Computed values

| Crystal | Case | Functional | Remark | Activation barrier with respect to the separately adsorbed reactants [eV] |
|---|---|---|---|---|
| CH$_3$NC(CH$_3$)NCH$_2$* + O* → CH$_3$NC(CH$_3$)NCH* + OH* step on the (10-11) surface of Ru | - | RPBE//rev-vdW-DF2 | - | 1.31 |
| Al(C$_2$H$_5$)$_3$* + IrF$_6$* → Al(C$_2$H$_5$)$_3$F* + IrF$_5$* step on the (110) surface of IrAl with mixed Al/Ir termination | - | RPBE//rev-vdW-DF2 | a bond is so stretched that an adsorbate may be little more than its pieces; the surface itself rearranges; the barrier may be far too high, as the path may not begin at the reactant's lowest pose; only an estimate, as no saddle converged | 0.66 |
| CH$_3$CH$_2$OH* + Br* → CH$_3$CH$_2$O* + HBr* step on the (110) surface of W | - | RPBE//rev-vdW-DF2 | - | 1.43 |
| reaction Rh(acac)(cod)* + O* → Rh(CH3C(O)CHC(CH2)O)(cod)* + OH* on Rh(211) | acac: acetylacetonate, cod: 1,5-cyclooctadiene | rev-vdW-DF2 | this method missed its lab check | 0.97 |